NaN3 (R-3m), started as R3m; r2SCAN meta-GGA; relative energy E<sub>rel</sub> (reference: R-3m structure): -0.13 meV atom⁻¹